{"compound": "CsRb2Ag3As2", "space_group": "R-3m", "method": "GGA-PBEsol", "formation energy [eV/atom]": -0.34}